* coincidence interface of Cu(111) with β-Si3N4(0001), coincidence-site match of 9:1 surface cells, θ = 0°, Si$_3$N$_4$ strain -0.3%, -0.3%: r2SCAN meta-GGA (remark: an idealized interface) minimum interfacial Cu-N distance 2.00 Å, minimum interfacial Cu-Si distance 2.43 Å
* the coincidence interface of Cu(111) with Ta-terminated rock-salt TaN(111), matched at 13:9 surface cells, rotated by 13.9°, TaN strained by -2.3% and -2.3%: r2SCAN meta-GGA (remark: an idealized interface; the partner has distorted) minimum interfacial Cu-N distance 3.46 Å, minimum interfacial Cu-Ta distance 2.46 Å